Simulation summary

intergranular S in hcp Ru (Σ7 (0001) twist boundary), substituting for Ru, 0.75 solute atoms per nm² / r2SCAN / nearest-neighbour S–Ru spacing (minimum) 2.29 angstrom / net Bader charge of the S solute atom -0.57 e / grain boundary expansion relative to the clean boundary, measured along the boundary normal -0.01 angstrom